Q: What does DFT (r2SCAN) give for V6MnGa [Amm2]?
A: The mean Bader basin volume (V) is 12.2 Å³, the mean Bader basin volume (Mn) is 15.2 Å³ and the mean Bader basin volume (Ga) is 16.6 Å³.

Task: estimate the DFT (r2SCAN) result for TiTaGeC [P63mc, no. 186].
Answer: shear modulus 85.6 GPa, Young's modulus 224 GPa, Poisson ratio 0.31, density 9.53 g/cm³, hydrostatic bulk modulus 192 GPa and universal anisotropy index 1.0